tetragonal BeS (P42/mnm) / DD-RSH-CAM / computed band gap: 4.90 eV [observed: BeS (F-43m): band gap 5.5 eV]
YScTa (I4mm) / DFT (PBEsol) / density of states within about 0.2 eV of the Fermi level: 1.181 states/eV per atom / mean Fermi velocity: 2.712 10⁵ m/s / shear modulus (Hill average): 29.39 GPa / Young's modulus (Hill average): 77.15 GPa / elastic constant C11: 142.8 GPa / elastic constant C12: 16.78 GPa
tetragonal W2IrPt (P4/mmm) / DFT (PBEsol) / volume: 14.9 Å³ per atom
Cs2BrClF4 (P2/m) / PET-MAD-S 1.6 (machine-learned potential) / formation energy: -1.90 eV per atom